compound, system, theory, remark, result
"amorphous mixed oxide of indium, gallium and zinc in the atomic proportions 4:1:1", "O atom (bonded to 3 In at 2.05 to 2.14 Å), undefected host, quenched structure no. 7", HSE06 on r²SCAN geometries, "such values missed their lab check; a learned potential made the glass; the sign means little, as η is near 1", quadrupole coupling C_Q of ¹⁷O 4.98 MHz
amorphous InGaZnO4 (cooled at 3 K/ps), "O atom (bonded to 2 In, 1 Ga and 1 Zn; to 2 In and 1 Ga without the defect; 2.47 Å from the defect) at interstitial H (charge -1; as a hydroxyl; nearest metals Ga at 2.4 Å, Zn at 2.4 Å, In at 2.5 Å, In at 2.8 Å and Ga at 3.3 Å)", r2SCAN, "such values missed their lab check; a learned potential made the glass; it may ionize in a larger cell; metals trap two of the electrons, and in HSE06 such forms are almost never as stable as charge +1; includes a lasting rearrangement of the glass", quadrupole coupling C_Q of ¹⁷O 1.73 MHz; field-gradient asymmetry η 0.86
glassy Ga2O3, "O atom (bonded to 3 Ga; 2.60 Å from the defect) at interstitial H (charge -1; as H on metal; nearest metals Ga at 1.6 Å, Ga at 2.3 Å, Ga at 3.0 Å, Ga at 3.1 Å and Ga at 3.2 Å)", HSE06 on r²SCAN geometries, such values missed their lab check; a learned potential made the glass; usually not the lowest form at this charge, quadrupole coupling C_Q of ¹⁷O 5.52 MHz
amorphous In-Zn oxide (In:Zn = 1:5), "O atom (bonded to 4 Zn; 3.94 Å from the defect) at an O vacancy (charge +2; the missing O was bonded to 4 Zn; nearest metals Zn at 1.7 Å, Zn at 2.4 Å, Zn at 2.7 Å, Zn at 2.9 Å and In at 3.1 Å)", HSE06 on r²SCAN geometries, such values missed their lab check; a learned potential made the glass; includes a lasting rearrangement of the glass, quadrupole coupling C_Q of ¹⁷O -3.85 MHz
amorphous Ga-Zn-O with Ga:Zn = 2:1, "O atom (bonded to 3 Ga; 2.70 Å from the defect) at interstitial H (charge -1; as H on metal; nearest metals Ga at 1.6 Å, Zn at 1.8 Å, Ga at 3.0 Å, Ga at 3.1 Å and Ga at 3.2 Å)", LAK on r²SCAN geometries, such values missed their lab check; a learned potential made the glass; usually not the lowest form at this charge; includes a lasting rearrangement of the glass, quadrupole coupling C_Q of ¹⁷O 6.46 MHz
amorphous In-Ga-O with In:Ga = 1:2, "O atom (neighbours Ga at 1.87 Å (which has 4 O), In at 2.06 Å (7 O), In at 2.18 Å (6 O); 3.84 Å from the defect) at an O vacancy (charge 0; the missing O was bonded to 1 In and 2 Ga; nearest metals Ga at 1.5 Å, In at 1.5 Å, Ga at 2.5 Å, Ga at 3.3 Å and In at 3.4 Å)", LAK on r²SCAN geometries, such values missed their lab check; a learned potential made the glass, quadrupole coupling C_Q of ¹⁷O 2.97 MHz; field-gradient asymmetry η 0.60
amorphous In-Ga oxide (In:Ga = 2:1), "O atom (bonded to 4 In; 3.74 Å from the defect) at interstitial H (charge -1; as a hydroxyl; nearest metals In at 2.5 Å, In at 2.6 Å, In at 2.7 Å, Ga at 2.8 Å and Ga at 3.1 Å)", LAK on r²SCAN geometries, "such values missed their lab check; a learned potential made the glass; metals trap two of the electrons, and in HSE06 such forms are almost never as stable as charge +1; includes a lasting rearrangement of the glass", quadrupole coupling C_Q of ¹⁷O 1.60 MHz
amorphous In-Zn-O with In:Zn = 1:3, "O atom (bonded to 3 In and 1 Zn; 3.52 Å from the defect) at interstitial H (charge +1; as a hydroxyl; nearest metals Zn at 2.3 Å, Zn at 2.5 Å, In at 2.6 Å, In at 2.9 Å and Zn at 2.9 Å)", HSE06 on r²SCAN geometries, such values missed their lab check; a learned potential made the glass; includes a lasting rearrangement of the glass, quadrupole coupling C_Q of ¹⁷O 2.50 MHz